Computed values

Formula, Symmetry, Functional, Surface formation energy [J m⁻²]
(100)-oriented BaBr2O6 surface, Fdd2, r2SCAN meta-GGA, 0.3